Computed values

| crystal | symmetry | system | theory | remark | result |
|---|---|---|---|---|---|
| cubic Ag3FO4S | P-43m | free carriers (electrons) | r²SCAN with spin–orbit coupling | - | thermoelectric power (TEP) at 900 K with doping of 1e+18 per cubic centimetre -525 uV/K; thermoelectric power (TEP) at 900 K with doping of 1e+19 per cubic centimetre -332 uV/K; thermoelectric power (TEP) at 900 K with doping of 1e+20 per cubic centimetre -151 uV/K |
| cubic N12P6SeZn4 | I-43m | free carriers (electrons) | HSE06 with spin–orbit coupling | - | thermoelectric power (TEP) at 900 K with doping of 1e+18 per cubic centimetre -655 uV/K; thermoelectric power (TEP) at 900 K with doping of 1e+19 per cubic centimetre -458 uV/K; thermoelectric power (TEP) at 900 K with doping of 1e+20 per cubic centimetre -269 uV/K; thermoelectric power (TEP) at 900 K with doping of 1e+21 per cubic centimetre -132 uV/K |
| hexagonal CuPrSn | P6_3/mmc | positive charge carriers (holes) | HSE | - | thermoelectric power (TEP) at 900 K with doping of 1e+18 per cubic centimetre -21 uV/K; thermoelectric power (TEP) at 900 K with doping of 1e+19 per cubic centimetre -21 uV/K; thermoelectric power (TEP) at 900 K with doping of 1e+20 per cubic centimetre -21 uV/K; thermoelectric power (TEP) at 900 K with doping of 1e+21 per cubic centimetre -13 uV/K |
| orthorhombic AgBa2Si3 | Fddd | positive charge carriers (holes) | HSE06 with spin–orbit coupling | - | thermoelectric power (TEP) at 900 K with doping of 1e+18 per cubic centimetre -65 uV/K; thermoelectric power (TEP) at 900 K with doping of 1e+19 per cubic centimetre -56 uV/K; thermoelectric power (TEP) at 900 K with doping of 1e+20 per cubic centimetre 38 uV/K; thermoelectric power (TEP) at 900 K with doping of 1e+21 per cubic centimetre 92 uV/K |
| monoclinic CNa2O3 | C2/m | positive charge carriers (holes) | HSE06 with spin–orbit coupling | - | thermoelectric power (TEP) at 900 K with doping of 1e+18 per cubic centimetre 812 uV/K; thermoelectric power (TEP) at 900 K with doping of 1e+19 per cubic centimetre 613 uV/K; thermoelectric power (TEP) at 900 K with doping of 1e+20 per cubic centimetre 415 uV/K; thermoelectric power (TEP) at 900 K with doping of 1e+21 per cubic centimetre 219 uV/K |
| double perovskite CaO6Sr2W | P2_1/c | positive charge carriers (holes) | r²SCAN with spin–orbit coupling | The holes are so heavy that they may hop rather than move in bands, which the calculation assumes | thermoelectric power (TEP) at 900 K with doping of 1e+18 per cubic centimetre 907 uV/K; thermoelectric power (TEP) at 900 K with doping of 1e+19 per cubic centimetre 709 uV/K; thermoelectric power (TEP) at 900 K with doping of 1e+20 per cubic centimetre 511 uV/K; thermoelectric power (TEP) at 900 K with doping of 1e+21 per cubic centimetre 313 uV/K |
| Ruddlesden–Popper Cl2Cs2I2Sn | - | positive charge carriers (holes) | HSE06 with spin–orbit coupling | - | thermoelectric power (TEP) at 900 K with doping of 1e+18 per cubic centimetre 527 uV/K; thermoelectric power (TEP) at 900 K with doping of 1e+19 per cubic centimetre 328 uV/K; thermoelectric power (TEP) at 900 K with doping of 1e+20 per cubic centimetre 135 uV/K |
| chalcopyrite AlCuSe2 | - | free carriers (electrons) | HSE06 with spin–orbit coupling | - | thermoelectric power (TEP) at 900 K with doping of 1e+18 per cubic centimetre -410 uV/K; thermoelectric power (TEP) at 900 K with doping of 1e+19 per cubic centimetre -221 uV/K; thermoelectric power (TEP) at 900 K with doping of 1e+20 per cubic centimetre -95 uV/K |
| RbAuO2 | Cmcm | holes | r²SCAN with spin–orbit coupling | - | thermoelectric power (TEP) at 900 K with doping of 1e+18 per cubic centimetre 839 uV/K; thermoelectric power (TEP) at 900 K with doping of 1e+19 per cubic centimetre 641 uV/K; thermoelectric power (TEP) at 900 K with doping of 1e+20 per cubic centimetre 442 uV/K; thermoelectric power (TEP) at 900 K with doping of 1e+21 per cubic centimetre 245 uV/K |
| cubic CaF6Si | Fm-3m | positive charge carriers (holes) | HSE06 with spin–orbit coupling | The holes are so heavy that they may hop rather than move in bands, which the calculation assumes | thermoelectric power (TEP) at 900 K with doping of 1e+18 per cubic centimetre 915 uV/K; thermoelectric power (TEP) at 900 K with doping of 1e+19 per cubic centimetre 717 uV/K; thermoelectric power (TEP) at 900 K with doping of 1e+20 per cubic centimetre 518 uV/K; thermoelectric power (TEP) at 900 K with doping of 1e+21 per cubic centimetre 319 uV/K |
| orthorhombic Al2Ca5P6 | Pbam | free carriers (electrons) | r²SCAN with spin–orbit coupling | The undoped crystal's own electrons and holes change the coefficient by 10 μV/K or more up to 10¹⁹ per cm³ at 900 K, and the second set's often at heavier doping and lower temperature too. Those values hang on the gap, and on giving electrons and holes the same relaxation time. r2SCAN usually makes a gap too narrow. HSE06 gives these bands a gap of 1.19 eV | thermoelectric power (TEP) at 900 K with doping of 1e+18 per cubic centimetre -213 uV/K; thermoelectric power (TEP) at 900 K with doping of 1e+19 per cubic centimetre -403 uV/K; thermoelectric power (TEP) at 900 K with doping of 1e+20 per cubic centimetre -226 uV/K; thermoelectric power (TEP) at 900 K with doping of 1e+21 per cubic centimetre -63 uV/K |
| tetragonal CsHS | I4/m | free carriers (electrons) | r²SCAN with spin–orbit coupling | - | thermoelectric power (TEP) at 900 K with doping of 1e+18 per cubic centimetre -611 uV/K; thermoelectric power (TEP) at 900 K with doping of 1e+19 per cubic centimetre -414 uV/K; thermoelectric power (TEP) at 900 K with doping of 1e+20 per cubic centimetre -228 uV/K; thermoelectric power (TEP) at 900 K with doping of 1e+21 per cubic centimetre -94 uV/K |
| Rb3ScF6 | Fm-3m | electrons | r²SCAN with spin–orbit coupling | - | thermoelectric power (TEP) at 900 K with doping of 1e+18 per cubic centimetre -554 uV/K; thermoelectric power (TEP) at 900 K with doping of 1e+19 per cubic centimetre -358 uV/K; thermoelectric power (TEP) at 900 K with doping of 1e+20 per cubic centimetre -172 uV/K |
| cubic AuBa2LaO6 | Fm-3m | free carriers (electrons) | r²SCAN with spin–orbit coupling | - | thermoelectric power (TEP) at 900 K with doping of 1e+18 per cubic centimetre -722 uV/K; thermoelectric power (TEP) at 900 K with doping of 1e+19 per cubic centimetre -523 uV/K; thermoelectric power (TEP) at 900 K with doping of 1e+20 per cubic centimetre -325 uV/K; thermoelectric power (TEP) at 900 K with doping of 1e+21 per cubic centimetre -131 uV/K |
| tetragonal BaO6Sc2Sr2 | I4/mmm | positive charge carriers (holes) | r²SCAN with spin–orbit coupling | - | thermoelectric power (TEP) at 900 K with doping of 1e+18 per cubic centimetre 747 uV/K; thermoelectric power (TEP) at 900 K with doping of 1e+19 per cubic centimetre 549 uV/K; thermoelectric power (TEP) at 900 K with doping of 1e+20 per cubic centimetre 353 uV/K; thermoelectric power (TEP) at 900 K with doping of 1e+21 per cubic centimetre 169 uV/K |
| Ga2SbP | I-42d | electrons | r²SCAN with spin–orbit coupling | - | thermoelectric power (TEP) at 900 K with doping of 1e+18 per cubic centimetre -650 uV/K; thermoelectric power (TEP) at 900 K with doping of 1e+19 per cubic centimetre -456 uV/K; thermoelectric power (TEP) at 900 K with doping of 1e+20 per cubic centimetre -267 uV/K; thermoelectric power (TEP) at 900 K with doping of 1e+21 per cubic centimetre -120 uV/K |
| orthorhombic F4MgSr | Cmcm | positive charge carriers (holes) | r²SCAN with spin–orbit coupling | The holes are so heavy that they may hop rather than move in bands, which the calculation assumes | thermoelectric power (TEP) at 900 K with doping of 1e+18 per cubic centimetre 896 uV/K; thermoelectric power (TEP) at 900 K with doping of 1e+19 per cubic centimetre 698 uV/K; thermoelectric power (TEP) at 900 K with doping of 1e+20 per cubic centimetre 500 uV/K; thermoelectric power (TEP) at 900 K with doping of 1e+21 per cubic centimetre 301 uV/K |
| chalcopyrite AgAlSe2 | I-42d | electrons | HSE06 with spin–orbit coupling | - | thermoelectric power (TEP) at 900 K with doping of 1e+18 per cubic centimetre -412 uV/K; thermoelectric power (TEP) at 900 K with doping of 1e+19 per cubic centimetre -221 uV/K; thermoelectric power (TEP) at 900 K with doping of 1e+20 per cubic centimetre -78 uV/K |
| monoclinic B3Ca4LaO10 | Cm | free carriers (electrons) | r²SCAN with spin–orbit coupling | - | thermoelectric power (TEP) at 900 K with doping of 1e+18 per cubic centimetre -682 uV/K; thermoelectric power (TEP) at 900 K with doping of 1e+19 per cubic centimetre -484 uV/K; thermoelectric power (TEP) at 900 K with doping of 1e+20 per cubic centimetre -287 uV/K; thermoelectric power (TEP) at 900 K with doping of 1e+21 per cubic centimetre -96 uV/K |
| InS | R-3m | holes | HSE06 with spin–orbit coupling | - | thermoelectric power (TEP) at 900 K with doping of 1e+18 per cubic centimetre 610 uV/K; thermoelectric power (TEP) at 900 K with doping of 1e+19 per cubic centimetre 412 uV/K; thermoelectric power (TEP) at 900 K with doping of 1e+20 per cubic centimetre 221 uV/K; thermoelectric power (TEP) at 900 K with doping of 1e+21 per cubic centimetre 72 uV/K |
| rhombohedral Mo2O11V2 | R-3m | free carriers (electrons) | r²SCAN with spin–orbit coupling | The undoped crystal's own electrons and holes change the coefficient by 10 μV/K or more up to 10¹⁹ per cm³ at 900 K, and the second set's often at heavier doping and lower temperature too. Those values hang on the gap, and on giving electrons and holes the same relaxation time. r2SCAN usually makes a gap too narrow. HSE06 gives these bands a gap of 1.74 eV | thermoelectric power (TEP) at 900 K with doping of 1e+18 per cubic centimetre -442 uV/K; thermoelectric power (TEP) at 900 K with doping of 1e+19 per cubic centimetre -532 uV/K; thermoelectric power (TEP) at 900 K with doping of 1e+20 per cubic centimetre -360 uV/K; thermoelectric power (TEP) at 900 K with doping of 1e+21 per cubic centimetre -187 uV/K |
| K2CaV2O7 | P-1 | electrons | HSE06 with spin–orbit coupling | The electrons are so heavy that they may hop rather than move in bands, which the calculation assumes | thermoelectric power (TEP) at 900 K with doping of 1e+18 per cubic centimetre -826 uV/K; thermoelectric power (TEP) at 900 K with doping of 1e+19 per cubic centimetre -628 uV/K; thermoelectric power (TEP) at 900 K with doping of 1e+20 per cubic centimetre -429 uV/K; thermoelectric power (TEP) at 900 K with doping of 1e+21 per cubic centimetre -229 uV/K |
| orthorhombic Cu2GeSe3 | Imm2 | electrons | r²SCAN with spin–orbit coupling | The undoped crystal's own electrons and holes change the coefficient by 10 μV/K or more up to 10²⁰ per cm³ at 300 K, up to 10²⁰ at 600 K and up to 10²¹ at 900 K, and the second set's often at heavier doping and lower temperature too. Those values, of which some even have their sign reversed, hang on the overlap, and on giving electrons and holes the same relaxation time. r2SCAN can close a real gap | thermoelectric power (TEP) at 900 K with doping of 1e+18 per cubic centimetre -12 uV/K; thermoelectric power (TEP) at 900 K with doping of 1e+19 per cubic centimetre -13 uV/K; thermoelectric power (TEP) at 900 K with doping of 1e+20 per cubic centimetre -21 uV/K; thermoelectric power (TEP) at 900 K with doping of 1e+21 per cubic centimetre -53 uV/K |
| orthorhombic BFN2Sr2 | Pnma | positive charge carriers (holes) | r²SCAN with spin–orbit coupling | - | thermoelectric power (TEP) at 900 K with doping of 1e+18 per cubic centimetre 689 uV/K; thermoelectric power (TEP) at 900 K with doping of 1e+19 per cubic centimetre 491 uV/K; thermoelectric power (TEP) at 900 K with doping of 1e+20 per cubic centimetre 295 uV/K; thermoelectric power (TEP) at 900 K with doping of 1e+21 per cubic centimetre 120 uV/K |